With a mean-field microkinetic model on RPBE//rev-vdW-DF2 (worse than guessing on published processes), we obtain for thermal ALD of Rh on Rh(211) using Rh(C₂H₄)₂(acac) and O₃ (doses: 10 Pa for 2 s then 100 Pa for 10 s, with 5 s purges, acac: acetylacetonate) (remark: this model missed its lab check; every site acts as a step edge in the model; the model has no sink for the precursor's carbon, so any that stays limits growth; saturation is unsure, as dense layers rebuild the surface; etching; that may be false, as this functional puts deposition too far uphill; the outcome rests on a by-product's vapour pressure, which is very unsure; etching may be this functional's error) a net Rh growth per cycle at 400 °C of -3.0 atoms/nm².